With r2SCAN+rVV10 with HSE06 band edges, we obtain for Fm-3m Pt(110) on Fddd Sc2Te3(001) (remark: this method failed a lab check: a barrier's change between two metals on one substrate) a φBn of 0.29 eV and a φBp of 0.04 eV.
With r2SCAN, we obtain for interfacial As_Si in the graded model of SiO2 on Si(001) (0.84·10¹⁴ at./cm²) (remark: a nearly equal site gives another shift; includes band bending; an idealized interface; this method failed its lab check) a dopant-induced potential step at the SiO2/Si interface (positive when SiO2 bands rise relative to Si) of -0.45 eV.
Calculations on a film of trigonal SrMg2As2(0001) on orthorhombic Bi2S3(100) with r2SCAN+rVV10 yield a work of separation of 0.51 J m-2, a shortest distance across the interface of 2.47 Å and a potential step due to the interface dipole of -0.36 eV.
With HSE06, we obtain for F-43m BeTe(110) on P-4m2 InGaAs2(112) [zincblende (110)] (remark: not checked against measurements) a valence-band offset (BeTe minus InGaAs2) of -0.36 eV and a conduction-band offset (BeTe minus InGaAs2) of 1.43 eV.
Calculations on V on diamond(110) with r2SCAN with HSE06 band edges (remark: this method failed its lab check) yield a φBn of 4.19 eV and a φBp of 1.11 eV.
Calculations on a film of orthorhombic BaAg2(011) on orthorhombic K2PtS2(011) with r2SCAN+rVV10 yield a shortest distance across the interface of 3.10 Å and a potential step due to the interface dipole of 0.52 eV.
With a dielectric-dependent hybrid + SOC, we obtain for a PbSnO3/PbZrO3 heterostructure on PbSnO3(001) (remark: this method failed a lab check: barrier for electrons) a conduction-band offset (PbZrO3 minus PbSnO3) of 0.764 eV.
With r2SCAN+rVV10, we obtain for a Zn(0001)/Ca-terminated orthorhombic perovskite-type CaZrO3(010) stack an interfacial distance of 2.54 Å.